{"formula": "rutile TiO2", "sg": "P42/mnm", "case": "Sc on Ti's site", "xc": "DFT (r2SCAN)", "Sc off-site displacement, q = +1 [Å]": 0.12}